First-principles data

## HgInAsS (space group R3m)
hybrid DFT (HSE06) results
calculated smallest direct gap: 0.349 eV
hole mass (harmonic mean over directions): 0.096 m_e

## strontium nitride (SrN₆) (space group #11)
DFT (r2SCAN) results
lattice constant a: 5.305 Å
lattice constant b: 4.039 Å
lattice constant c: 9.441 Å
density: 2.852 g/cm³
mean distance to the nearest neighbour: 1.393 Å
β of the conventional cell: 98.78 °
lab value: SrN6 (Fddd): density = 2.73 g/cm³

## Nb₅Ga₆ intermetallic (space group #65)
PET-MAD-S 1.6 (machine-learned potential) results
lowest optical phonon at the zone centre (negative if imaginary): 45.98 cm⁻¹

## scandium titanium oxide (Sc₂TiO) (space group #194)
MACE-MPA-0 (machine-learned potential) results
formation energy: -1.47 eV per atom

## LaZrN2 (space group R-3m)
SG4 results
formation energy: -1.65 eV per atom

## silver gold sulfide (Ag₃AuS₆) (space group #1)
DFT (r2SCAN) results
calculated band gap: 0.00 eV

## tin carbide (space group #160)
DFT (LDA) results
remark: doubtful: it includes the strain energy of another functional's geometry
formation energy: 0.78 eV per atom

## ruthenium iridium cobalt silicide (Ru₄IrCoSi₂) (space group #115)
DFT-PBEsol results
formation energy: -0.06 eV per atom

## Au2AgIn2Sn (space group R3m)
hybrid DFT (HSE06) results
calculated band gap: 0.00 eV

## CdScBi intermetallic (space group #129)
vdW-DF2 results
formation energy: -0.32 eV per atom

## ZrPd₆Ga intermetallic (space group #65), Cmmm ordering
PET-OMat-S (machine-learned potential) results
volume: 15.8 Å³ per atom

## aluminium chloride (space group #14), at a pressure of 8 GPa
TM results
calculated band gap: 4.25 eV

## Ag₂FeGeSe₄ (space group #31)
hybrid DFT (HSE06) results
remark: not the ground state
largest spin moment on one atom: 3.459 μB

## barium calcium selenide (Ba₂CaSe₃) (space group #164)
DFT (r2SCAN) results
mean electron effective mass: 0.42 electron masses

## MoNi4 (space group I4/m), -1% biaxial strain in the (110) plane
DFT (r2SCAN) results
lattice constant c: 3.487 Å
density: 9.773 g/cm³
mean distance to the nearest neighbour: 2.482 Å
shortest distance from Mo to its first shell of neighbours: 2.496 Å
longest distance from Mo to its first shell of neighbours: 2.554 Å
strain normal to the (110) plane: 1.074 %
lab value: unstrained MoNi4 (β, tetragonal, I4/m): a = 5.683, c = 3.592 Å

## strontium arsenide (space group #71)
HISS results
calculated smallest direct gap: 0.879 eV
hole mass (harmonic mean over directions): 0.710 m_e

## ordered Ga₀.₇₅Al₀.₂₅As₀.₇₅Sb₀.₂₅ (space group #160), (0001) biaxial strain, ε_∥ = +2.4%, ε_⊥ = 0
PET-OMat-S+D3(BJ) (machine-learned potential) results
energy relative to the unstrained cell: 12.80 meV/atom
mean in-plane stress, positive in tension: 3.305 GPa

## ordered In₀.₆Al₀.₄P₀.₄Sb₀.₆ (space group #160)
hybrid DFT (HSE06) results
calculated band gap: 0.32 eV

## YSbO₄ (space group #141)
DFT (r2SCAN) results
volume: 14.7 Å³ per atom

## In4NP2Sb (space group P3m1), P3m1 order with 20% unlike pairs
DFT-PBEsol results
density of states within about 0.4 eV of the Fermi level: 0.149 states/eV per atom
energy relative to the P3m1 order with 40% unlike pairs: -0.656 meV/atom

## Ti3InO (space group Cmcm)
MACE-MPA-0 (machine-learned potential) results
bulk modulus: 128 GPa

## CaMgTl₂Al intermetallic (space group #119)
MACE-MPA-0 (machine-learned potential) results
bulk modulus: 37 GPa

## MoSiGe (space group #153), (112̄0) in-plane biaxial strain of -1.5%
DFT (r2SCAN) results
strain normal to the (11-20) plane: 0.803 %

## PrAg₂Ga₂ intermetallic (space group #139)
DFT-PBEsol results
volume: 19.7 Å³ per atom

## CAl₄Cl₆O (space group #160)
HSE06+D3(BJ) results
formation energy: -0.97 eV per atom

## ordered K₀.₅Rb₀.₅CdIrCl₆ (space group #5), [100] axis strained uniaxially by -1%
DFT (r2SCAN) results
volume: 28.8 Å³ per atom

## CrPt₂Ni intermetallic (space group #119)
SevenNet-l3i5 (machine-learned potential) results
bulk modulus: 181 GPa

## tungsten molybdenum vanadium selenide (WMo₂VSe₈) (space group #156)
HSE06+D3(BJ) results
formation energy: -0.75 eV per atom

## magnesium zirconium tin oxide (Mg₂ZrSnO₆) (space group #146)
DFT-PBEsol results
remark: doubtful
hole mass (harmonic mean over directions): 2.839 m_e

## ordered Mg₀.₂₅Cd₀.₂₅Hg₀.₅Se (space group #156), (0001) in-plane biaxial strain of -3%
PET-OMAD-S (machine-learned potential) results
volume: 27.1 Å³ per atom

## SrCuO₆I (space group #163), (0001) biaxial strain, ε_∥ = -3%, ε_⊥ = 0
DFT-PBEsol results
energy relative to the unstrained cell: 23.51 meV/atom
mean in-plane stress, positive in tension: -9.449 GPa

## rubidium tetrafluoromanganate(II) (space group #69)
DFT-PBEsol results
mean electron effective mass: 0.48 electron masses